First-principles data

LiInO (P-42m) was studied in DFT (LDA), where its theoretical bandgap energy equals 0.00 eV. Pb2MgS2Se (Immm) (-2.4% (001) biaxial strain) was studied in SCAN, where its theoretical bandgap energy equals 0.47 eV. Within revTPSS, Nb2Zr2HfN5 (R3m) is found to have a theoretical bandgap energy of 0.00 eV. ordered Sn0.5Ge0.5Se (R-3m) (+1.2% (0001) biaxial strain) was studied in DFT (LDA), where its theoretical bandgap energy equals 0.00 eV.